Calculations on gaseous WF2(OH) (name: difluoro(hydroxo)tungsten) with PBE0-D3(BJ)//ωB97X-D3(BJ) (remark: a ground state's spin is unsure) yield an electronic energy of the doublet relative to the quartet of 0.20 eV.

Calculations on gaseous Mo(dmae)2⁺ (quartet, cation of: bis(2-dimethylaminoethoxo)molybdenum) with PBE0-D3(BJ)//ωB97X-D3(BJ) (remark: the doublet is spin-contaminated, so the true gap may differ much) yield an electronic energy of the doublet relative to the quartet of 0.61 eV.

With B2GP-PLYP-D3(BJ)//ωB97X-D3(BJ), we obtain for gaseous RhF(OH) (name: fluoro(hydroxo)rhodium) (remark: the doublet is spin-contaminated, so the true gap may differ much) an electronic energy of the doublet relative to the quartet of 0.41 eV.

Calculations on gaseous MoCl2Br2⁻ (quartet, anion of: dibromodichloromolybdenum) with ωB97M-V//ωB97X-D3(BJ) (remark: the doublet is spin-contaminated, so the true gap may differ much) yield an electronic energy of the doublet relative to the quartet of 0.45 eV.

Calculations on gaseous PtS⁺ (quartet, cation of: platinum monosulfide) with ωB97M-V//ωB97X-D3(BJ) (remark: the doublet is spin-contaminated, so the true gap may differ much) yield an electronic energy of the doublet relative to the quartet of 0.18 eV.

Calculations on gaseous IrMeF3 (name: trifluoro(methyl)iridium) with ωB97M-V//ωB97X-D3(BJ) (remark: a ground state's spin is unsure) yield an electronic energy of the doublet relative to the quartet of 0.02 eV.

With PBE0-D3(BJ)//ωB97X-D3(BJ), we obtain for gaseous WO⁻ (quartet, anion of: tungsten monoxide) (remark: the doublet is spin-contaminated, so the true gap may differ much) an electronic energy of the doublet relative to the quartet of 0.30 eV.

Calculations on gaseous RhI⁺ (quartet, cation of: rhodium monoiodide) with ωB97M-V//ωB97X-D3(BJ) (remark: the doublet is spin-contaminated, so the true gap may differ much; a ground state's spin is unsure) yield an electronic energy of the doublet relative to the quartet of 0.13 eV.